## a-In–Ga–Zn–O with cation ratio In:Ga:Zn = 1:2:1, In atom (bonded to 5 O; 3.00 Å from the defect) at an O vacancy (charge +2; the missing O was bonded to 2 In and 1 Ga; nearest metals In at 2.4 Å, Ga at 2.6 Å, Ga at 2.8 Å, In at 3.0 Å and Ga at 3.2 Å)
r2SCAN results
remark: not checked against measurements; a learned potential made the glass; without the cell's charged background, about 0.2 eV higher per unit of positive charge; with the core hole its sign may differ
ΔEB(In 1s, initial state) with respect to the pristine-film In average: 0.22 eV
initial-state ΔBE(In 1s) vs. the same atom without the defect: 0.20 eV

## a-In–Ga–Zn–O with cation ratio In:Ga:Zn = 10:1:1, In atom (bonded to 5 O; 2.86 Å from the defect) at interstitial H (charge +1; as a hydroxyl; nearest metals Zn at 2.4 Å, In at 2.6 Å, Ga at 2.6 Å, In at 2.7 Å and In at 2.8 Å)
r2SCAN results
remark: not checked against measurements; a learned potential made the glass; without the cell's charged background, about 0.2 eV higher per unit of positive charge; with the core hole its sign may differ
ΔEB(In 1s, initial state) with respect to the pristine-film In average: 0.10 eV
initial-state ΔBE(In 1s) vs. the same atom without the defect: 0.15 eV

## amorphous InGaZnO4 quenched at 3 K/ps, In atom (bonded to 5 O; 3.16 Å from the defect) at an O vacancy holding one H (charge +1; as H on metal; the missing O was bonded to 1 In and 2 Ga; nearest metals Ga at 1.5 Å, Ga at 2.0 Å, In at 2.5 Å, In at 3.2 Å and Ga at 3.6 Å)
r2SCAN results
remark: not checked against measurements; a learned potential made the glass; includes a lasting rearrangement of the glass; without the cell's charged background, about 0.2 eV higher per unit of positive charge; with the core hole its sign may differ
ΔEB(In 1s, initial state) with respect to the pristine-film In average: -0.05 eV
initial-state ΔBE(In 1s) vs. the same atom without the defect: -0.07 eV

## amorphous In-Zn oxide (In:Zn = 1:3), In atom (bonded to 6 O; to 5 O without the defect; 2.72 Å from the defect) at an O vacancy (charge +2; the missing O was bonded to 2 In and 1 Zn; nearest metals In at 2.3 Å, Zn at 2.3 Å, In at 2.7 Å, Zn at 2.8 Å and Zn at 2.9 Å)
r2SCAN results
remark: not checked against measurements; a learned potential made the glass; without the cell's charged background, about 0.2 eV higher per unit of positive charge; with the core hole its sign may differ
ΔEB(In 1s, initial state) with respect to the pristine-film In average: 0.13 eV
initial-state ΔBE(In 1s) vs. the same atom without the defect: 0.44 eV

## a-In–Ga–Zn–O with cation ratio In:Ga:Zn = 2:1:1, In atom (bonded to 6 O; 3.24 Å from the defect) at an O vacancy holding two H (charge 0; as two H on metals; the missing O was bonded to 1 In, 1 Ga and 1 Zn; nearest metals Zn at 1.5 Å, Ga at 2.0 Å, In at 2.2 Å, Ga at 2.8 Å and Zn at 3.7 Å)
r2SCAN results
remark: not checked against measurements; a learned potential made the glass; with the core hole its sign may differ
ΔEB(In 1s, initial state) with respect to the pristine-film In average: -0.61 eV
initial-state ΔBE(In 1s) vs. the same atom without the defect: 0.00 eV

## a-In–Ga–Zn–O with cation ratio In:Ga:Zn = 4:1:1, In atom (with a share of the trapped electrons; neighbours O at 2.15, 2.20, 2.26, 2.37 and 2.51 Å; nearest metal Ga at 2.81 Å; 1.71 Å from the defect) at an O vacancy holding one H (charge -1; as H on metal; the missing O was bonded to 3 In and 1 Zn; nearest metals Ga at 1.7 Å, In at 1.7 Å, In at 2.5 Å, In at 2.9 Å and Zn at 3.2 Å)
r2SCAN results
remark: not checked against measurements; a learned potential made the glass; metals trap two of the electrons, and in HSE06 such forms are almost never as stable as charge +1; without the cell's charged background, about 0.2 eV higher per unit of positive charge; with the core hole its sign may differ
ΔEB(In 1s, initial state) with respect to the pristine-film In average: 0.18 eV
initial-state ΔBE(In 1s) vs. the same atom without the defect: 0.33 eV

## amorphous indium gallium oxide with an atomic In:Ga ratio of 2:1, In atom (bonded to 5 O; to 6 O without the defect; 2.62 Å from the defect) at an O vacancy holding two H (charge +2; as one H on metal and a hydroxyl; the missing O was bonded to 3 In and 1 Ga; nearest metals In at 2.1 Å, Ga at 2.1 Å, In at 2.4 Å, In at 2.6 Å and In at 3.3 Å)
r2SCAN results
remark: not checked against measurements; a learned potential made the glass; without the cell's charged background, about 0.2 eV higher per unit of positive charge; with the core hole its sign may differ
ΔEB(In 1s, initial state) with respect to the pristine-film In average: 0.36 eV
initial-state ΔBE(In 1s) vs. the same atom without the defect: 0.14 eV

## amorphous indium zinc oxide with an atomic In:Zn ratio of 2:1, In atom (bonded to 6 O; 3.38 Å from the defect) at interstitial H (charge +1; as a hydroxyl; nearest metals In at 2.4 Å, In at 2.7 Å, In at 2.8 Å, In at 2.9 Å and In at 3.3 Å)
r2SCAN results
remark: not checked against measurements; a learned potential made the glass; without the cell's charged background, about 0.2 eV higher per unit of positive charge; with the core hole its sign may differ
ΔEB(In 1s, initial state) with respect to the pristine-film In average: 0.03 eV
initial-state ΔBE(In 1s) vs. the same atom without the defect: -0.02 eV

## a-In–Ga–Zn–O with cation ratio In:Ga:Zn = 3:1:2, In atom (bonded to 6 O; 2.43 Å from the defect) at interstitial H (charge -1; as a hydroxyl; nearest metals In at 2.3 Å, In at 2.4 Å, In at 2.4 Å, In at 2.8 Å and In at 2.9 Å)
r2SCAN results
remark: not checked against measurements; a learned potential made the glass; it may ionize in a larger cell; metals trap two of the electrons, and in HSE06 such forms are almost never as stable as charge +1; without the cell's charged background, about 0.2 eV higher per unit of positive charge; with the core hole its sign may differ
ΔEB(In 1s, initial state) with respect to the pristine-film In average: -0.42 eV
initial-state ΔBE(In 1s) vs. the same atom without the defect: 0.13 eV

## a-In–Ga–Zn–O with cation ratio In:Ga:Zn = 5:1:6, In atom (bonded to 6 O; 3.72 Å from the defect) at an O vacancy (charge 0; the missing O was bonded to 1 In, 1 Ga and 1 Zn; nearest metals Ga at 1.5 Å, Zn at 1.7 Å, In at 2.4 Å, Zn at 3.2 Å and In at 3.7 Å)
r2SCAN results
remark: not checked against measurements; a learned potential made the glass; with the core hole its sign may differ
ΔEB(In 1s, initial state) with respect to the pristine-film In average: 0.04 eV
initial-state ΔBE(In 1s) vs. the same atom without the defect: -0.02 eV

## a-In–Ga–Zn–O with cation ratio In:Ga:Zn = 4:2:3, In atom (bonded to 6 O; 3.14 Å from the defect) at interstitial H (charge -1; as a hydroxyl; nearest metals In at 2.4 Å, In at 2.5 Å, Ga at 2.9 Å, Ga at 2.9 Å and In at 3.1 Å)
r2SCAN results
remark: not checked against measurements; a learned potential made the glass; it may ionize in a larger cell; metals trap two of the electrons, and in HSE06 such forms are almost never as stable as charge +1; includes a lasting rearrangement of the glass; without the cell's charged background, about 0.2 eV higher per unit of positive charge; with the core hole its sign may differ
ΔEB(In 1s, initial state) with respect to the pristine-film In average: -0.54 eV
initial-state ΔBE(In 1s) vs. the same atom without the defect: 0.24 eV

## a-In–Ga–Zn–O with cation ratio In:Ga:Zn = 1:3:2, In atom (with a share of the trapped electrons; neighbours O at 2.08, 2.15, 2.24 and 2.64 Å; nearest metal Ga at 2.57 Å; 3.81 Å from the defect) at interstitial H (charge -1; as a hydroxyl; nearest metals Zn at 2.4 Å, Zn at 2.5 Å, Zn at 2.8 Å, In at 2.9 Å and Ga at 2.9 Å)
r2SCAN results
remark: not checked against measurements; a learned potential made the glass; metals trap two of the electrons, and in HSE06 such forms are almost never as stable as charge +1; without the cell's charged background, about 0.2 eV higher per unit of positive charge; with the core hole its sign may differ
ΔEB(In 1s, initial state) with respect to the pristine-film In average: 0.18 eV
initial-state ΔBE(In 1s) vs. the same atom without the defect: -0.15 eV

## amorphous In2O3, In atom (bonded to 5 O; to 6 O without the defect; 2.14 Å from the defect) at an O vacancy (charge 0; the missing O was bonded to 4 In; nearest metals In at 1.6 Å, In at 2.1 Å, In at 2.1 Å and In at 2.7 Å)
r2SCAN results
remark: not checked against measurements; a learned potential made the glass; it may ionize in a larger cell; with the core hole its sign may differ
ΔEB(In 1s, initial state) with respect to the pristine-film In average: 0.15 eV
initial-state ΔBE(In 1s) vs. the same atom without the defect: 0.33 eV

## a-In–Ga–Zn–O with cation ratio In:Ga:Zn = 3:1:1, In atom (bonded to 6 O; 3.59 Å from the defect) at interstitial H (charge -1; as a hydroxyl; nearest metals Ga at 2.4 Å, Zn at 2.7 Å, Ga at 2.8 Å, Zn at 2.8 Å and Zn at 3.0 Å)
r2SCAN results
remark: not checked against measurements; a learned potential made the glass; it may ionize in a larger cell; metals trap two of the electrons, and in HSE06 such forms are almost never as stable as charge +1; includes a lasting rearrangement of the glass; without the cell's charged background, about 0.2 eV higher per unit of positive charge; with the core hole its sign may differ
ΔEB(In 1s, initial state) with respect to the pristine-film In average: 0.61 eV
initial-state ΔBE(In 1s) vs. the same atom without the defect: 0.01 eV

## amorphous indium zinc oxide with an atomic In:Zn ratio of 1:1, In atom (neighbours O at 2.14, 2.17, 2.25, 2.32 and 2.41 Å; H at 1.81 Å; nearest metal Zn at 3.06 Å; 1.81 Å from the defect) at an O vacancy holding two H (charge 0; as two H on metals; the missing O was bonded to 4 In; nearest metals In at 2.1 Å, In at 2.2 Å, In at 2.2 Å, In at 2.3 Å and Zn at 3.5 Å)
r2SCAN results
remark: not checked against measurements; a learned potential made the glass; with the core hole its sign may differ
ΔEB(In 1s, initial state) with respect to the pristine-film In average: 0.11 eV
initial-state ΔBE(In 1s) vs. the same atom without the defect: -0.09 eV

## amorphous indium gallium oxide with an atomic In:Ga ratio of 3:1, In atom (bonded to 6 O; 2.31 Å from the defect) at an O vacancy holding one H (charge +1; as H on metal; the missing O was bonded to 3 In and 1 Ga; nearest metals Ga at 1.8 Å, In at 2.3 Å, In at 2.4 Å, In at 2.8 Å and In at 3.7 Å)
r2SCAN results
remark: not checked against measurements; a learned potential made the glass; without the cell's charged background, about 0.2 eV higher per unit of positive charge; with the core hole its sign may differ
ΔEB(In 1s, initial state) with respect to the pristine-film In average: 0.75 eV
initial-state ΔBE(In 1s) vs. the same atom without the defect: 0.35 eV

## a-In–Ga–Zn–O with cation ratio In:Ga:Zn = 3:2:1, In atom (bonded to 4 O; to 5 O without the defect; 3.11 Å from the defect) at an O vacancy holding one H (charge +1; as H on metal; the missing O was bonded to 2 In, 1 Ga and 1 Zn; nearest metals Ga at 1.9 Å, Zn at 2.5 Å, In at 2.7 Å, In at 3.1 Å and In at 3.6 Å)
r2SCAN results
remark: not checked against measurements; a learned potential made the glass; without the cell's charged background, about 0.2 eV higher per unit of positive charge; with the core hole its sign may differ
ΔEB(In 1s, initial state) with respect to the pristine-film In average: 0.09 eV
initial-state ΔBE(In 1s) vs. the same atom without the defect: -0.02 eV

## amorphous In-Ga-Zn oxide (In:Ga:Zn = 1:1:2), In atom (neighbours O at 2.08, 2.11, 2.13, 2.17, 2.21 and 2.27 Å; nearest metal Ga at 2.89 Å), defect-free, quenched sample 1
r2SCAN results
remark: not checked against measurements; a learned potential made the glass
ΔEB(In 1s, initial state) with respect to the pristine-film In average: -0.66 eV